DFT results

low-density a-InGaZnO<sub>4</sub> model with ρ = 5.24 g·cm⁻³, O atom (bonded to 1 Ga and 2 Zn; 3.60 Å from the defect) at an O vacancy holding one H (charge -1; as H on metal; the missing O was bonded to 2 In and 2 Zn; nearest metals In at 1.5 Å, In at 2.1 Å, Zn at 2.5 Å, Zn at 2.6 Å and Ga at 3.9 Å)
functional: HSE06 on r2SCAN geometries
remark: such values missed their lab check; a learned potential made the glass; metals trap two of the electrons, and in HSE06 such forms are almost never as stable as charge +1
quadrupole coupling C_Q of ¹⁷O: 5.17 MHz